Relaxed structures from a DFT study of Mg on Si's site at the C core of the basal 30° Shockley partial in SiC (P63mc)

They can include metastable forms and reference structures, such as a clean host or a free molecule. Learned potentials proposed many of the starting structures, and made any amorphous part.

The defect in the dipole's cell (C448MgSi447, charge -2), relaxed in r2SCAN:
896
Lattice="19.1785 -20.1684 -0.681 18.2296 20.1684 0.7312 0 0 12.3107" pbc="T T T"
Si 20.816 -2.199 0.129
C 15.403 -0.326 0.078
C 17.268 -17.957 0.195
Si 20.843 -17.336 0.202
C 20.897 -5.353 0.239
Si 19.103 -4.728 0.224
C 19.053 -2.833 0.152
C 24.432 -2.8 0.183
Si 15.484 -2.214 0.18
Si 26.207 -2.137 0.196
C 15.551 -15.435 0.286
C 20.887 -15.442 0.255
Si 19.117 -14.811 0.263
C 19.14 -12.913 0.292
C 24.496 -12.916 0.321
Si 15.585 -12.289 0.324
Si 20.927 -12.292 0.294
C 15.593 -10.405 0.323
C 20.932 -10.397 0.304
Si 17.369 -9.772 0.301
Si 22.715 -9.763 0.326
C 12.033 -7.896 0.348
C 17.362 -7.879 0.281
C 22.706 -7.859 0.319
Si 15.58 -7.258 0.292
Si 20.918 -7.244 0.283
C 15.561 -5.374 0.263
Si 13.775 -4.749 0.298
Si 24.472 -4.696 0.278
C 13.739 -2.858 0.258
Si 10.254 -2.291 0.277
C 13.805 -12.906 0.362
C 10.257 -10.395 0.423
C 26.287 -10.398 0.389
Si 12.036 -9.774 0.371
Si 10.25 -7.282 0.408
Si 26.284 -7.211 0.395
C 10.247 -5.419 0.406
C 26.28 -5.298 0.36
Si 28.071 -9.767 0.456
C 28.066 -7.852 0.481
Si 8.478 -4.763 0.489
Si 29.895 -4.698 0.545
C 8.482 -2.895 0.531
C 31.673 -5.348 0.599
C 29.939 -2.8 0.605
C 3.215 -2.848 0.668
Si 5.005 -2.223 0.652
Si 31.753 -2.191 0.692
Mg 8.7 0.231 0.654
C 5.071 -0.334 0.757
C 31.878 -0.297 0.839
Si 3.336 0.307 0.783
Si 35.421 0.321 0.841
Si 30.142 0.344 0.911
C 3.427 2.201 0.885
C 30.201 2.242 1.026
Si 7.094 2.791 0.982
Si 33.74 2.845 0.963
C 7.078 4.711 1.014
Si 5.307 5.343 0.975
Si 7.112 7.861 1.049
C 8.876 2.301 1.089
Si 28.48 2.971 1.141
Si 10.693 5.303 1.14
Si 32.018 5.374 1.069
C 10.692 7.225 1.134
C 28.49 4.825 1.162
Si 26.71 5.42 1.239
C 26.708 7.295 1.229
Si 12.471 7.855 1.212
Si 28.488 7.904 1.17
C 12.466 9.759 1.221
Si 24.927 10.399 1.224
C 24.928 12.275 1.218
C 24.999 2.252 1.314
C 12.498 4.69 1.267
C 23.183 4.752 1.321
Si 16.075 5.35 1.33
Si 21.404 5.372 1.342
C 16.053 7.248 1.287
C 21.384 7.263 1.309
Si 17.827 7.876 1.306
Si 23.154 7.897 1.283
C 17.818 9.766 1.294
C 23.149 9.773 1.264
Si 14.249 10.391 1.265
Si 19.597 10.399 1.292
C 14.254 12.293 1.284
C 19.603 12.291 1.3
Si 12.473 12.924 1.251
Si 17.829 12.916 1.309
Si 23.158 12.907 1.268
C 17.851 14.805 1.341
C 23.17 14.78 1.3
Si 16.082 15.439 1.341
Si 21.413 15.432 1.338
Si 25.073 0.352 1.435
C 14.346 2.195 1.421
C 19.709 2.216 1.426
Si 12.517 2.783 1.355
Si 17.918 2.837 1.425
Si 23.224 2.864 1.37
C 17.867 4.727 1.359
C 16.13 17.334 1.403
Si 17.923 17.964 1.42
C 23.344 -0.298 1.524
Si 19.807 0.321 1.531
C 17.997 19.859 1.5
C 18.063 -0.321 1.569
Si 14.44 0.302 1.586
C 19.929 -17.958 1.726
Si 18.169 -17.33 1.743
C 16.394 -2.845 1.72
C 21.73 -2.822 1.691
Si 18.147 -2.209 1.678
Si 23.5 -2.182 1.687
C 12.657 -0.343 1.678
C 18.214 -15.439 1.796
Si 16.448 -14.806 1.825
Si 21.795 -14.816 1.804
C 21.816 -12.913 1.833
Si 18.252 -12.29 1.835
C 18.26 -10.402 1.839
Si 20.039 -9.768 1.839
C 14.694 -7.881 1.841
C 20.03 -7.871 1.824
Si 18.246 -7.252 1.813
C 18.225 -5.364 1.775
C 23.581 -5.333 1.819
Si 16.438 -4.736 1.783
Si 21.781 -4.718 1.773
C 27.206 -2.72 1.816
Si 12.814 -2.223 1.787
C 16.47 -12.913 1.854
Si 12.924 -12.275 1.911
Si 23.606 -12.293 1.856
C 12.928 -10.4 1.902
C 23.609 -10.392 1.874
Si 14.701 -9.77 1.863
Si 25.394 -9.759 1.919
C 25.387 -7.845 1.923
Si 12.91 -7.261 1.874
Si 23.597 -7.23 1.862
C 12.892 -5.378 1.854
Si 11.106 -4.744 1.922
Si 27.191 -4.654 1.905
C 11.06 -2.824 1.921
Si 9.364 -9.774 1.97
C 9.361 -7.903 1.954
Si 7.589 -7.271 2.015
Si 28.965 -7.223 2.037
C 7.596 -5.404 2.038
C 28.975 -5.316 2.053
Si 5.837 -4.747 2.103
Si 7.649 -2.222 2.137
Si 29.051 -2.159 2.145
Si 32.582 -4.721 2.162
C 5.863 -2.87 2.167
C 32.63 -2.824 2.23
Si 2.35 -2.207 2.219
Si 34.432 -2.201 2.269
C 2.413 -0.313 2.3
Si 0.668 0.318 2.321
Si 6.018 0.277 2.315
Si 27.635 0.55 2.347
C 7.693 -0.41 2.382
C 34.517 -0.306 2.368
Si 32.762 0.329 2.404
Si 4.352 2.818 2.443
C 29.273 -0.293 2.455
C 6.117 2.183 2.47
C 32.844 2.219 2.497
C 4.39 4.719 2.498
Si 9.762 2.771 2.64
Si 31.093 2.861 2.566
C 31.125 4.749 2.614
Si 8.004 5.318 2.574
C 8.007 7.236 2.596
C 27.62 2.368 2.704
C 9.805 4.696 2.671
Si 29.37 5.418 2.693
C 29.377 7.293 2.701
Si 9.794 7.853 2.664
C 9.788 9.763 2.686
Si 25.852 2.917 2.823
C 25.828 4.789 2.796
Si 13.391 5.33 2.805
Si 24.054 5.397 2.843
C 13.376 7.237 2.767
C 24.043 7.28 2.819
Si 15.153 7.867 2.814
Si 20.493 7.884 2.846
Si 25.818 7.903 2.775
C 15.145 9.762 2.81
C 20.486 9.769 2.829
C 25.815 9.773 2.755
Si 11.57 10.395 2.75
Si 16.926 10.395 2.83
Si 22.262 10.402 2.808
C 11.57 12.305 2.775
C 16.932 12.292 2.844
C 22.266 12.286 2.81
Si 15.154 12.917 2.833
Si 20.496 12.916 2.839
C 11.607 2.153 2.904
C 22.358 2.229 2.928
Si 15.237 2.824 2.948
C 15.193 4.716 2.87
C 20.529 4.736 2.892
Si 18.745 5.361 2.89
C 18.722 7.255 2.851
C 15.177 14.809 2.864
C 20.515 14.799 2.871
Si 18.751 15.437 2.89
C 18.791 17.329 2.949
C 26.055 -0.247 2.989
Si 22.446 0.335 3.044
C 17.041 2.207 2.973
Si 20.577 2.847 2.95
C 15.403 -0.332 3.119
C 20.702 -0.312 3.089
Si 17.146 0.311 3.081
C 19.051 -2.834 3.231
Si 15.485 -2.22 3.245
Si 20.813 -2.199 3.208
C 17.267 -17.956 3.272
Si 20.837 -17.332 3.279
C 20.884 -15.439 3.333
Si 19.114 -14.809 3.341
C 15.562 -5.376 3.337
C 20.896 -5.353 3.318
Si 19.103 -4.728 3.302
C 13.741 -2.865 3.314
C 24.448 -2.787 3.26
Si 26.236 -2.118 3.28
Si 11.771 0.266 3.279
C 15.552 -15.434 3.363
C 13.806 -12.905 3.439
C 19.139 -12.912 3.37
C 24.499 -12.919 3.398
Si 15.585 -12.288 3.399
Si 20.926 -12.291 3.372
C 15.592 -10.404 3.396
C 20.931 -10.397 3.382
Si 12.036 -9.774 3.446
Si 17.369 -9.772 3.377
Si 22.714 -9.763 3.405
C 12.034 -7.895 3.425
C 17.362 -7.879 3.357
C 22.705 -7.861 3.397
Si 15.58 -7.259 3.37
Si 20.917 -7.244 3.361
C 26.282 -5.298 3.436
Si 13.778 -4.753 3.37
Si 24.479 -4.69 3.355
C 10.257 -10.393 3.5
C 26.287 -10.398 3.469
Si 28.071 -9.766 3.534
Si 10.252 -7.284 3.474
Si 26.285 -7.211 3.472
C 10.249 -5.42 3.475
C 28.067 -7.851 3.558
Si 8.476 -4.787 3.576
Si 29.894 -4.699 3.628
C 8.476 -2.93 3.647
Si 10.218 -2.307 3.575
C 31.672 -5.348 3.677
C 3.213 -2.846 3.743
C 29.935 -2.802 3.695
Si 4.997 -2.211 3.721
Si 31.748 -2.187 3.776
C 5.038 -0.321 3.825
C 31.858 -0.293 3.934
Si 3.313 0.313 3.854
Si 8.552 0.253 3.861
Si 35.422 0.321 3.919
Si 30.102 0.352 4.006
C 3.419 2.207 3.961
Si 7.038 2.8 4.04
Si 33.74 2.846 4.04
C 8.812 2.148 4.119
C 30.204 2.24 4.11
C 7.082 4.703 4.09
Si 5.302 5.342 4.051
Si 32.019 5.374 4.146
Si 7.112 7.862 4.127
C 10.202 -0.5 4.156
Si 28.474 2.927 4.228
C 28.486 4.801 4.243
Si 10.702 5.317 4.218
C 10.696 7.232 4.218
Si 28.487 7.906 4.247
C 12.506 4.698 4.34
Si 26.712 5.415 4.317
C 26.71 7.292 4.307
Si 12.475 7.858 4.292
C 12.467 9.761 4.299
C 23.15 9.774 4.342
Si 14.249 10.392 4.342
Si 24.927 10.401 4.301
C 24.928 12.278 4.294
Si 12.473 12.924 4.329
Si 23.159 12.911 4.343
C 24.999 2.261 4.388
Si 12.532 2.799 4.425
Si 23.225 2.866 4.445
C 17.866 4.726 4.436
C 23.183 4.753 4.398
Si 16.074 5.348 4.407
Si 21.404 5.373 4.418
C 16.053 7.247 4.365
C 21.384 7.264 4.386
Si 17.827 7.876 4.383
Si 23.154 7.897 4.36
C 17.818 9.766 4.371
Si 19.597 10.399 4.37
C 14.254 12.294 4.362
C 19.603 12.291 4.378
Si 17.828 12.916 4.387
C 17.851 14.805 4.419
C 23.171 14.788 4.373
Si 16.082 15.439 4.419
Si 21.411 15.434 4.413
Si 25.113 0.369 4.496
C 14.361 2.195 4.494
C 19.707 2.215 4.504
Si 17.915 2.835 4.503
C 16.13 17.334 4.48
Si 17.923 17.965 4.498
C 18.045 -0.32 4.647
C 23.365 -0.289 4.584
Si 14.531 0.298 4.649
Si 19.797 0.32 4.609
C 17.997 19.859 4.579
C 12.843 -0.365 4.731
C 19.928 -17.959 4.805
Si 18.168 -17.33 4.821
Si 21.783 -4.716 4.849
C 16.385 -2.843 4.797
C 21.735 -2.82 4.765
Si 18.141 -2.208 4.755
Si 23.505 -2.174 4.759
C 18.214 -15.439 4.875
Si 16.447 -14.806 4.903
Si 21.792 -14.813 4.882
C 16.469 -12.912 4.932
C 21.816 -12.912 4.91
Si 18.252 -12.29 4.913
Si 23.608 -12.296 4.935
C 18.259 -10.402 4.917
Si 14.707 -9.776 4.941
Si 20.038 -9.768 4.917
C 14.705 -7.895 4.918
C 20.029 -7.871 4.902
Si 18.245 -7.252 4.891
Si 23.597 -7.23 4.939
C 12.927 -5.42 4.931
C 18.222 -5.364 4.852
C 23.583 -5.334 4.893
Si 16.434 -4.736 4.861
C 27.197 -2.73 4.897
Si 12.868 -2.257 4.862
Si 12.924 -12.275 4.988
C 12.929 -10.399 4.979
C 23.609 -10.395 4.952
Si 9.365 -9.771 5.047
Si 25.394 -9.76 4.997
C 9.364 -7.896 5.03
C 25.388 -7.845 5.001
Si 12.928 -7.284 4.952
Si 11.15 -4.834 5
Si 27.188 -4.657 4.983
C 11.167 -3.008 4.996
Si 7.587 -7.277 5.095
Si 28.965 -7.224 5.115
C 7.588 -5.411 5.118
C 28.973 -5.319 5.132
Si 5.83 -4.751 5.18
Si 32.583 -4.723 5.239
C 5.842 -2.868 5.244
Si 7.605 -2.241 5.197
Si 29.022 -2.148 5.224
C 32.635 -2.827 5.305
Si 2.353 -2.206 5.298
Si 34.433 -2.2 5.345
C 7.611 -0.353 5.346
C 2.418 -0.312 5.386
C 34.522 -0.306 5.443
Si 0.667 0.318 5.403
Si 5.923 0.299 5.386
C 29.161 -0.262 5.516
Si 32.773 0.331 5.472
C 6.097 2.191 5.546
Si 4.335 2.828 5.522
C 32.847 2.221 5.575
Si 31.096 2.863 5.641
C 4.387 4.723 5.576
Si 8.005 5.308 5.649
Si 9.791 2.737 5.701
C 9.801 4.661 5.721
C 31.126 4.75 5.691
C 8.01 7.227 5.672
Si 9.795 7.854 5.743
C 27.591 2.372 5.778
Si 29.372 5.42 5.762
C 13.377 7.234 5.846
C 29.378 7.294 5.774
C 9.787 9.763 5.765
C 25.816 9.775 5.832
Si 11.569 10.395 5.828
C 10.244 -0.517 5.899
Si 25.837 2.928 5.898
C 25.822 4.796 5.876
Si 13.393 5.327 5.886
Si 24.051 5.4 5.921
C 18.723 7.255 5.928
C 24.042 7.282 5.897
Si 15.154 7.866 5.892
Si 20.494 7.885 5.923
Si 25.818 7.904 5.851
C 15.145 9.761 5.887
C 20.486 9.769 5.907
Si 16.926 10.395 5.908
Si 22.263 10.403 5.886
C 11.569 12.304 5.853
C 16.931 12.291 5.921
C 22.267 12.289 5.887
Si 15.154 12.916 5.911
Si 20.497 12.917 5.917
C 15.178 14.808 5.942
C 20.516 14.801 5.949
C 25.948 -0.285 6.045
C 11.642 2.156 5.958
C 22.363 2.229 6.005
Si 15.235 2.822 6.029
Si 20.58 2.847 6.027
C 15.193 4.715 5.95
C 20.53 4.735 5.969
Si 18.746 5.361 5.967
Si 18.751 15.438 5.968
C 18.793 17.331 6.027
Si 22.458 0.335 6.11
Si 27.589 0.553 6.141
C 17.041 2.207 6.054
C 15.402 -0.33 6.226
C 20.711 -0.311 6.16
Si 11.869 0.262 6.188
Si 17.147 0.311 6.177
C 19.054 -2.834 6.306
C 24.432 -2.8 6.339
Si 15.49 -2.218 6.334
Si 20.817 -2.199 6.283
C 17.266 -17.956 6.351
Si 20.837 -17.335 6.359
C 15.551 -15.435 6.442
C 20.886 -15.442 6.411
Si 19.115 -14.81 6.419
C 19.14 -12.913 6.447
C 17.362 -7.88 6.436
Si 15.581 -7.26 6.448
Si 20.918 -7.244 6.438
C 15.564 -5.377 6.418
C 20.897 -5.353 6.395
Si 19.104 -4.728 6.379
Si 24.473 -4.696 6.433
C 13.747 -2.866 6.41
Si 26.208 -2.137 6.351
C 13.805 -12.905 6.517
C 24.502 -12.926 6.476
Si 15.585 -12.288 6.479
Si 20.927 -12.292 6.451
C 15.592 -10.405 6.477
C 20.932 -10.398 6.46
C 26.288 -10.401 6.546
Si 12.036 -9.775 6.526
Si 17.369 -9.772 6.456
Si 22.715 -9.764 6.483
C 12.034 -7.897 6.503
C 22.706 -7.86 6.474
C 26.28 -5.297 6.515
Si 13.78 -4.756 6.453
Si 10.249 -2.322 6.474
C 10.257 -10.396 6.576
Si 28.07 -9.766 6.613
C 28.066 -7.851 6.636
Si 10.251 -7.287 6.562
Si 26.284 -7.211 6.55
C 10.249 -5.423 6.56
Si 8.478 -4.785 6.643
Si 29.895 -4.698 6.701
C 8.487 -2.914 6.684
C 31.672 -5.349 6.754
C 3.216 -2.845 6.824
C 29.939 -2.8 6.76
Si 5.002 -2.218 6.811
Si 31.753 -2.191 6.847
Si 8.664 0.243 6.768
C 5.064 -0.328 6.922
Si 3.322 0.31 6.945
C 31.878 -0.297 6.994
Si 35.416 0.321 6.997
C 3.422 2.202 7.042
Si 30.142 0.344 7.067
Si 7.055 2.778 7.114
Si 33.739 2.845 7.119
Si 5.308 5.332 7.13
C 8.854 2.117 7.17
C 30.201 2.242 7.181
C 7.092 4.685 7.166
Si 32.017 5.374 7.224
Si 7.114 7.857 7.205
Si 28.48 2.971 7.297
C 28.49 4.825 7.317
Si 10.696 5.293 7.293
C 10.692 7.215 7.29
Si 28.488 7.903 7.324
C 12.501 4.687 7.419
Si 26.71 5.42 7.394
C 16.055 7.248 7.442
C 26.708 7.294 7.385
Si 12.472 7.853 7.368
Si 23.153 7.896 7.438
C 12.465 9.757 7.376
C 17.819 9.766 7.449
C 23.149 9.773 7.419
Si 14.248 10.39 7.42
Si 19.597 10.4 7.448
Si 24.926 10.398 7.379
C 14.253 12.293 7.44
C 24.926 12.274 7.372
Si 12.472 12.924 7.407
Si 23.159 12.911 7.422
C 24.999 2.252 7.469
Si 12.523 2.783 7.511
Si 23.224 2.864 7.525
C 17.869 4.727 7.513
C 23.183 4.751 7.476
Si 16.077 5.35 7.484
Si 21.404 5.372 7.497
C 21.384 7.263 7.464
Si 17.828 7.876 7.461
C 19.602 12.291 7.455
Si 17.828 12.916 7.465
C 17.85 14.804 7.496
C 23.173 14.79 7.454
Si 16.081 15.439 7.496
Si 21.412 15.434 7.493
Si 25.073 0.352 7.591
C 14.348 2.191 7.575
C 19.711 2.216 7.58
Si 17.92 2.837 7.579
C 16.128 17.334 7.558
Si 17.92 17.965 7.576
C 18.068 -0.321 7.719
C 23.344 -0.297 7.679
Si 14.459 0.296 7.741
Si 19.81 0.321 7.684
C 17.989 19.859 7.656
C 21.73 -2.822 7.846
Si 18.15 -2.209 7.832
Si 23.5 -2.182 7.842
C 12.684 -0.357 7.821
C 19.927 -17.958 7.883
Si 18.168 -17.329 7.899
C 18.226 -5.365 7.93
Si 16.44 -4.738 7.939
Si 21.781 -4.718 7.928
C 16.398 -2.847 7.874
Si 12.83 -2.239 7.942
C 18.214 -15.439 7.952
Si 16.447 -14.806 7.98
Si 21.798 -14.82 7.96
C 16.47 -12.914 8.009
C 21.819 -12.917 7.988
Si 18.253 -12.291 7.991
Si 23.61 -12.298 8.013
C 18.26 -10.402 7.994
C 23.61 -10.396 8.028
Si 14.703 -9.772 8.018
Si 20.039 -9.769 7.995
C 14.696 -7.885 7.996
C 20.031 -7.872 7.979
Si 12.914 -7.268 8.03
Si 18.247 -7.253 7.968
Si 23.597 -7.231 8.018
C 12.899 -5.388 8.009
C 23.581 -5.334 7.974
C 27.206 -2.72 7.971
Si 12.924 -12.276 8.066
C 12.928 -10.402 8.057
Si 9.363 -9.778 8.123
Si 25.394 -9.761 8.074
C 9.361 -7.909 8.106
C 25.387 -7.846 8.078
Si 11.115 -4.768 8.08
Si 27.191 -4.654 8.06
C 11.079 -2.857 8.071
Si 7.588 -7.279 8.17
Si 28.965 -7.223 8.193
C 7.596 -5.412 8.19
C 28.975 -5.316 8.209
Si 5.841 -4.748 8.259
Si 32.581 -4.722 8.317
C 5.876 -2.859 8.321
Si 7.674 -2.256 8.273
Si 29.051 -2.159 8.3
C 7.839 -0.371 8.348
C 32.63 -2.824 8.385
Si 2.346 -2.207 8.375
Si 34.43 -2.201 8.425
C 2.401 -0.314 8.453
C 34.515 -0.306 8.525
Si 0.66 0.318 8.476
Si 6.036 0.274 8.456
Si 27.635 0.55 8.502
C 29.273 -0.293 8.611
Si 32.761 0.329 8.56
C 6.131 2.169 8.622
Si 4.354 2.811 8.601
C 32.843 2.219 8.653
Si 31.092 2.861 8.722
C 4.397 4.711 8.653
Si 8.005 5.3 8.732
C 8.01 7.222 8.75
Si 9.783 2.711 8.808
C 9.796 4.644 8.798
C 31.124 4.749 8.769
Si 29.37 5.418 8.848
Si 9.794 7.85 8.817
C 9.786 9.76 8.84
C 27.62 2.368 8.86
C 13.378 7.234 8.921
C 29.377 7.293 8.856
Si 25.817 7.902 8.93
C 25.814 9.772 8.91
Si 11.569 10.393 8.906
C 11.569 12.303 8.931
C 11.62 2.132 9.05
Si 25.852 2.917 8.979
C 15.195 4.716 9.023
C 20.529 4.736 9.048
C 25.827 4.789 8.952
Si 13.394 5.328 8.96
Si 18.745 5.361 9.045
Si 24.054 5.396 8.999
C 18.722 7.255 9.006
C 24.043 7.279 8.975
Si 15.154 7.866 8.969
Si 20.493 7.884 9.001
C 15.145 9.761 8.965
C 20.486 9.769 8.985
Si 16.926 10.395 8.986
Si 22.262 10.402 8.963
C 16.931 12.292 8.999
C 22.266 12.287 8.963
Si 15.153 12.916 8.988
Si 20.496 12.916 8.994
C 15.177 14.809 9.02
C 20.514 14.8 9.025
Si 18.75 15.437 9.045
C 26.054 -0.247 9.144
C 17.046 2.208 9.126
C 22.359 2.229 9.084
Si 15.242 2.824 9.103
Si 20.578 2.847 9.106
C 18.79 17.329 9.103
C 20.702 -0.311 9.244
Si 17.159 0.311 9.233
Si 22.446 0.335 9.199
C 15.425 -0.333 9.268
C 17.267 -17.957 9.428
Si 20.843 -17.335 9.435
C 19.051 -2.834 9.387
C 24.448 -2.787 9.415
Si 15.491 -2.22 9.4
Si 20.813 -2.199 9.364
Si 26.236 -2.118 9.435
Si 11.814 0.239 9.419
C 15.552 -15.435 9.519
C 20.887 -15.442 9.488
Si 19.117 -14.811 9.496
C 19.14 -12.914 9.525
Si 20.928 -12.293 9.528
C 20.932 -10.399 9.537
Si 17.369 -9.772 9.533
C 17.363 -7.88 9.512
Si 15.582 -7.261 9.526
Si 20.917 -7.245 9.517
C 15.565 -5.378 9.492
C 20.896 -5.353 9.474
Si 13.781 -4.757 9.528
Si 19.103 -4.728 9.458
Si 24.479 -4.69 9.51
C 13.75 -2.869 9.47
C 13.806 -12.906 9.595
C 24.501 -12.925 9.555
Si 15.586 -12.289 9.555
C 15.593 -10.406 9.552
C 26.288 -10.401 9.622
Si 12.037 -9.777 9.602
Si 22.714 -9.764 9.559
C 12.036 -7.901 9.58
C 22.705 -7.861 9.552
Si 10.252 -7.296 9.629
Si 26.285 -7.211 9.627
C 10.249 -5.44 9.626
C 26.282 -5.298 9.591
C 10.257 -10.394 9.656
Si 28.071 -9.768 9.689
C 28.066 -7.852 9.713
Si 8.48 -4.8 9.728
Si 10.243 -2.341 9.713
C 31.672 -5.349 9.833
Si 29.894 -4.699 9.783
C 8.487 -2.948 9.782
C 3.214 -2.848 9.893
C 29.935 -2.802 9.85
Si 5 -2.217 9.882
Si 31.748 -2.187 9.932
C 5.046 -0.327 9.948
Si 8.611 0.217 10.025
Si 3.32 0.31 9.994
C 31.857 -0.293 10.09
Si 35.422 0.321 10.075
C 3.428 2.202 10.117
Si 30.102 0.352 10.162
Si 7.056 2.779 10.21
Si 33.74 2.846 10.196
C 7.089 4.689 10.247
Si 5.31 5.333 10.211
C 10.271 -0.543 10.251
C 8.829 2.12 10.281
C 30.204 2.24 10.265
Si 32.019 5.374 10.301
Si 7.114 7.857 10.283
Si 28.474 2.927 10.384
C 28.486 4.801 10.399
Si 10.701 5.301 10.365
C 10.695 7.223 10.361
Si 12.473 7.854 10.444
Si 28.487 7.905 10.403
C 24.999 2.261 10.544
C 12.508 4.692 10.488
Si 26.712 5.414 10.472
C 16.053 7.247 10.52
C 21.384 7.264 10.542
C 26.709 7.291 10.462
Si 17.827 7.876 10.539
Si 23.153 7.896 10.515
C 12.466 9.758 10.453
C 17.818 9.765 10.527
C 23.149 9.773 10.496
Si 14.249 10.391 10.498
Si 19.597 10.399 10.525
Si 24.927 10.4 10.457
C 14.253 12.293 10.517
C 19.603 12.291 10.533
C 24.929 12.276 10.45
Si 12.472 12.924 10.484
Si 17.829 12.916 10.543
Si 23.159 12.909 10.497
C 23.171 14.784 10.524
C 14.37 2.198 10.646
Si 12.535 2.791 10.585
Si 23.224 2.865 10.6
C 17.866 4.726 10.592
C 23.182 4.752 10.553
Si 16.074 5.348 10.563
Si 21.404 5.373 10.574
C 17.851 14.804 10.574
Si 16.082 15.439 10.574
Si 21.412 15.433 10.567
C 16.13 17.334 10.635
C 23.364 -0.289 10.74
Si 25.112 0.369 10.652
C 19.708 2.215 10.66
Si 17.916 2.835 10.659
Si 17.923 17.964 10.653
C 17.996 19.859 10.735
C 18.047 -0.319 10.804
Si 14.556 0.303 10.797
Si 19.798 0.32 10.766
C 21.734 -2.82 10.921
Si 18.141 -2.208 10.912
Si 23.505 -2.174 10.914
C 12.89 -0.356 10.866
C 19.932 -17.96 10.96
Si 18.17 -17.331 10.976
C 18.215 -15.44 11.029
Si 21.797 -14.817 11.037
Si 18.245 -7.252 11.046
C 18.222 -5.364 11.008
C 23.582 -5.334 11.048
Si 16.434 -4.735 11.018
Si 21.783 -4.716 11.004
C 16.385 -2.842 10.955
Si 12.862 -2.251 11.014
Si 16.448 -14.806 11.058
C 16.47 -12.913 11.087
C 21.817 -12.915 11.065
Si 12.924 -12.275 11.144
Si 18.253 -12.291 11.068
Si 23.608 -12.295 11.09
C 12.929 -10.4 11.135
C 18.259 -10.402 11.072
C 23.609 -10.393 11.105
Si 14.708 -9.778 11.096
Si 20.039 -9.769 11.072
C 14.708 -7.898 11.074
C 20.029 -7.872 11.057
Si 12.931 -7.289 11.108
Si 23.597 -7.23 11.093
C 12.934 -5.43 11.087
Si 11.154 -4.853 11.15
Si 27.188 -4.658 11.138
C 11.177 -3.047 11.131
C 27.197 -2.731 11.052
Si 9.365 -9.772 11.204
Si 25.394 -9.76 11.151
C 9.364 -7.898 11.188
C 25.388 -7.845 11.155
Si 7.588 -7.275 11.252
Si 28.965 -7.225 11.27
C 7.59 -5.411 11.275
C 28.973 -5.319 11.287
Si 5.826 -4.76 11.337
Si 7.595 -2.253 11.328
C 7.559 -0.452 11.311
Si 32.583 -4.723 11.394
C 5.83 -2.895 11.398
Si 29.022 -2.148 11.379
C 32.635 -2.827 11.46
Si 2.357 -2.208 11.452
Si 34.434 -2.201 11.501
C 2.429 -0.314 11.532
Si 5.963 0.272 11.524
C 34.523 -0.306 11.599
Si 0.676 0.316 11.555
Si 32.773 0.331 11.628
C 29.161 -0.263 11.672
C 6.121 2.176 11.709
C 32.847 2.22 11.73
Si 4.357 2.817 11.682
C 4.391 4.717 11.732
Si 31.097 2.863 11.796
C 31.126 4.75 11.846
Si 8.009 5.307 11.811
C 8.009 7.229 11.827
C 10.36 -0.582 11.89
C 27.591 2.372 11.933
Si 9.794 2.736 11.908
C 9.809 4.676 11.866
Si 29.372 5.42 11.917
C 29.377 7.294 11.93
Si 9.794 7.849 11.894
C 9.788 9.761 11.918
C 25.822 4.796 12.031
Si 13.388 5.324 12.042
C 13.375 7.233 12
Si 15.152 7.865 12.047
Si 25.817 7.904 12.007
C 15.144 9.76 12.042
C 25.816 9.774 11.988
Si 11.569 10.394 11.983
Si 22.263 10.403 12.041
C 11.569 12.304 12.008
C 22.268 12.287 12.041
C 11.655 2.16 12.114
Si 25.837 2.928 12.054
C 15.191 4.716 12.106
C 20.53 4.735 12.125
Si 18.745 5.36 12.123
Si 24.051 5.4 12.076
C 18.722 7.255 12.084
C 24.042 7.282 12.052
Si 20.493 7.884 12.079
C 20.486 9.769 12.062
Si 16.925 10.394 12.063
C 16.932 12.291 12.077
Si 15.154 12.916 12.066
Si 20.497 12.916 12.072
C 15.178 14.808 12.097
C 20.517 14.8 12.103
Si 18.752 15.437 12.122
C 25.948 -0.285 12.2
C 17.041 2.208 12.21
C 22.362 2.229 12.161
Si 15.235 2.824 12.185
Si 20.579 2.847 12.183
C 18.794 17.33 12.181
C 20.71 -0.311 12.317
Si 11.87 0.253 12.313
Si 17.146 0.312 12.336
Si 22.458 0.335 12.267
Si 27.589 0.553 12.296
